CSi₃ in R3m, (11-20) surface plane, film 4.9 angstroms in thickness by PBE → work function Φ 5.04 eV
B2 AlCo, neutral Al monovacancy, 32-site supercell, μ_Al at the Al-rich limit by PBE → E_f 3.14 eV
WTiO4 in Imm2, (100) surface, 6.0 Å film by PBE → average distance from each atom to its closest neighbor 1.858 angstrom, slab thickness between the outermost nuclei 5.440 angstrom, separation of the closest pair of atoms 1.838 angstrom
Mo₂NbS₆ in Cm, freestanding sheet, 1-layer by PBE+D3(BJ) → work function Φ 5.97 eV
W in Im-3m by AM05 → DOS(E_F) 0.427 states/eV per atom, Fermi-surface average of v_F 8.083 10⁵ m/s
In₃Ag₂ in P-3m1, (0001) surface plane, film 5.8 angstroms in thickness by LDA (remark: doubtful: it includes the strain energy of another functional's geometry) → E_surf 0.65 J/m^2
Ti₂HfN₃ in P-3m1, (10-10) surface plane, film 7.9 angstroms in thickness by PBEsol → E_surf 2.94 J/m^2
V2O5 in Pmmn, (010) surface, 11.6 Å film by r2SCAN → CBM depth below vacuum 5.53 eV [expt.: V2O5 (Pmmn): electron affinity 6.46 eV]
BiSbS₃ in Cm by PET-OMat-S+D3(BJ) (machine-learned potential) → volume 24.3 Å^3/atom
α-GeS by rev-vdW-DF2 → conduction-band effective mass 0.26 m₀
AlVO₃ in R-3, (0001) surface plane, film 4.5 angstroms in thickness by r2SCAN → DOS within ~0.2 eV of E_F 0.864 states/eV per atom, spin polarisation of the electronic states near the Fermi level 100 %, maximum site-projected spin moment 1.774 μB
Al₂Ti in Cmmm, (010) surface plane, film 12.1 angstroms in thickness by PBEsol → work function Φ 4.31 eV
Ga₂In₃P₃SbAs in Pm by rSCAN (remark: doubtful: it includes the strain energy of another functional's geometry) → energy relative to the composition-weighted average of In₃Ga₂P₃As₂ and In₃Ga₂P₃Sb₂ in their Cm forms 2.298 meV atom⁻¹
Ti₂GeSi₃ in C2, (100) surface plane, film 6.4 angstroms in thickness by PBE → DOS within ~0.2 eV of E_F 0.658 states/eV per atom
ZnHgO₂ in C2 by MACE-MPA-0+D3(BJ) (machine-learned potential) → volume 14.8 Å^3/atom
PtPdSe₂S₂ in P-1, freestanding sheet, 2-layer by rev-vdW-DF2 → CBM depth below vacuum 4.45 eV
Ga2AsN in Cm, (010) surface, 10.7 Å film by HSE06@PBE → CBM depth below vacuum 3.65 eV
Ga₃InSe₄ in P3m1, Sn-on-In substitution, substitution level 1/4 by r2SCAN+D3(BJ) → lattice parameter a 3.832 angstrom, average distance from the dopant site to its 4 nearest neighbors 2.677 angstrom
1T-SnSe2 in P-3m1, sheet, 1 layer by PBE+D3 → VBM depth below vacuum 6.00 eV
CdZn₃O₄ in Pm-3m by r2SCAN → bulk modulus B 178 GPa
WMoSe₄ in P-6m2, neutral H interstitial, 24-atom cell, μ_i = μ_i(pure element) by PBE+D3(BJ) → E_f 1.04 eV
BP, neutral B monovacancy in a sheet, 32 atoms per supercell by PBE → height difference Δz between the highest and lowest atoms 0.000 angstrom, mean outward NN displacement Δr around the defect -0.080 angstrom, displacement d_max of the most displaced host atom 0.080 angstrom
NbTaCN in Cm, (010) surface plane, film 6.0 angstroms in thickness by PET-MAD-S 1.6 (machine-learned potential) → E_surf 3.25 J/m^2
TiZrHf₂N₄ in Pmm2 by PBE → DOS within ~0.4 eV of E_F 0.349 states/eV per atom
MnSb₂F₁₂, Sn-on-Sb substitution in a sheet, x_Sn = 16.7% by PBEsol (remark: doubtful) → CBM depth below vacuum 8.26 eV
BiNaSe₂ in I4₁/amd by SevenNet-l3i5 (machine-learned potential) → volume 27.2 Å^3/atom
HfTi₂CN₂ in P-3m1 by WC → DOS within ~0.2 eV of E_F 0.318 states/eV per atom
ZnCdS₂ in P-4m2, neutral antisite Zn on the Cd sublattice, 32-atom cell, μ_i = μ_i(pure element) by PBEsol (remark: doubtful: it includes the strain energy of another functional's geometry) → E_f -0.26 eV
GeSiO₄ in Pmn2₁, (100) surface plane, film 5.6 angstroms in thickness by HSE06@PBE → calculated electronic band gap 4.66 eV
Pd₂GeSi in Pmn2₁, (100) surface plane, film 3.4 angstroms in thickness by PBEsol → DOS within ~0.2 eV of E_F 0.416 states/eV per atom
Ge7Si5 in P3m1 by PBEsol → ΔE_f 0.04 eV/atom
VZrP in Pnma, (001) surface plane, film 15.6 angstroms in thickness by r2SCAN → DOS within ~0.2 eV of E_F 0.640 states/eV per atom